gaseous V(SH)3⁺ (doublet, cation of: tris(sulfanyl)vanadium) was studied in ωB97X-D3(BJ), where its energy of zero-point vibrations equals 0.763 eV, its lowest vibrational frequency in the harmonic approximation equals 105 cm-1 and its ω_max (harmonic) equals 2718 cm-1.
Within ωB97X-D3(BJ), gaseous SnH3(NHMe)⁺ (doublet, cation of: trihydrido(methylamido)tin) is found to have an energy of zero-point vibrations of 1.994 eV.
gaseous ZnCl(StBu) (name: (tert-butanethiolato)chlorozinc) was studied in ωB97X-D3(BJ), where its energy of zero-point vibrations equals 3.420 eV.
gaseous Ir(allyl)⁺ (doublet, cation of: (allyl)iridium) was studied in ωB97X-D3(BJ), where its energy of zero-point vibrations equals 1.951 eV.
Within ωB97X-D3(BJ), gaseous VI3 (name: vanadium triiodide) is found to have an energy of zero-point vibrations of 0.060 eV.
gaseous TeMe(SMe)⁺ (doublet, cation of: (methanethiolato)(methyl)tellurium) was studied in ωB97X-D3(BJ), where its energy of zero-point vibrations equals 2.082 eV.
Within ωB97X-D3(BJ), gaseous CoCl2⁻ (triplet, anion of: cobalt dichloride) is found to have an energy of zero-point vibrations of 0.055 eV.
Within ωB97X-D3(BJ), gaseous SiF3(OH)⁻ (doublet, anion of: trifluoro(hydroxy)silane) (remark: the ion is at best metastable) is found to have an energy of zero-point vibrations of 0.599 eV, a lowest vibrational frequency in the harmonic approximation of 184 cm-1 and an ω_max (harmonic) of 3904 cm-1.
gaseous NiF(OH)⁻ (doublet, anion of: fluoro(hydroxo)nickel) was studied in ωB97X-D3(BJ), where its energy of zero-point vibrations equals 0.371 eV.
gaseous CBrI3⁺ (doublet, rearranged, cation of: bromotriiodomethane) was studied in ωB97X-D3(BJ), where its energy of zero-point vibrations equals 0.178 eV, its lowest vibrational frequency in the harmonic approximation equals 86 cm-1 and its ω_max (harmonic) equals 756 cm-1.
gaseous RuF2(CO)2 (name: dicarbonyldifluororuthenium) was studied in ωB97X-D3(BJ) (remark: a ground state's spin is unsure), where its energy of zero-point vibrations equals 0.575 eV, its lowest vibrational frequency in the harmonic approximation equals 70 cm-1 and its ω_max (harmonic) equals 2200 cm-1.
Within ωB97X-D3(BJ), gaseous NbF4 (name: niobium tetrafluoride) is found to have an energy of zero-point vibrations of 0.225 eV, a lowest vibrational frequency in the harmonic approximation of 148 cm-1 and an ω_max (harmonic) of 714 cm-1.
gaseous Ru(Me-amd)(CO) (name: carbonyl(N,N'-dimethylacetamidinato)ruthenium) was studied in ωB97X-D3(BJ), where its energy of zero-point vibrations equals 3.811 eV.
Within ωB97X-D3(BJ), gaseous ZrCl3(dmp)⁻ (doublet, anion of: trichloro(3-dimethylaminopropyl)zirconium) is found to have an energy of zero-point vibrations of 4.660 eV.
gaseous CF3COOH⁺ (doublet, cation of: trifluoroacetic acid) was studied in ωB97X-D3(BJ), where its energy of zero-point vibrations equals 1.002 eV, its lowest vibrational frequency in the harmonic approximation equals 18 cm-1 and its ω_max (harmonic) equals 3638 cm-1.
Within ωB97X-D3(BJ), gaseous TiF2⁺ (doublet, cation of: titanium difluoride) is found to have an energy of zero-point vibrations of 0.113 eV.
gaseous S(OH)(OiPr)⁺ (doublet, cation of: hydroxo(isopropoxo)sulfur) was studied in ωB97X-D3(BJ), where its energy of zero-point vibrations equals 3.084 eV.
gaseous MoCp(NH2)⁺ (quartet, cation of: amido(cyclopentadienyl)molybdenum) was studied in ωB97X-D3(BJ), where its energy of zero-point vibrations equals 3.001 eV.
gaseous ScCl2(SH) (name: dichloro(sulfanyl)scandium) was studied in ωB97X-D3(BJ), where its energy of zero-point vibrations equals 0.311 eV, its lowest vibrational frequency in the harmonic approximation equals 72 cm-1 and its ω_max (harmonic) equals 2720 cm-1.
gaseous SbF3 (name: antimony trifluoride) was studied in ωB97X-D3(BJ), where its energy of zero-point vibrations equals 0.163 eV.
gaseous SiCl3(NEtMe) (name: trichloro(ethylmethylamino)silane) was studied in ωB97X-D3(BJ), where its energy of zero-point vibrations equals 3.214 eV.
gaseous AlH(NMe2) (name: (dimethylamido)hydridoaluminium) was studied in ωB97X-D3(BJ), where its energy of zero-point vibrations equals 2.416 eV.
gaseous Mo(PF3)⁻ (quartet, anion of: (trifluorophosphine)molybdenum) was studied in ωB97X-D3(BJ) (remark: a ground state's spin is unsure), where its energy of zero-point vibrations equals 0.245 eV, its lowest vibrational frequency in the harmonic approximation equals 106 cm-1 and its ω_max (harmonic) equals 813 cm-1.
gaseous InBrI⁺ (singlet, cation of: bromoiodoindium) was studied in ωB97X-D3(BJ), where its energy of zero-point vibrations equals 0.044 eV.